formula & space group & system & method & E_surf [J/m2] \\
\hline
cubic ZrTi₃N & Pm3̄m & (310) surface & DFT-r2SCAN & 2.00 \\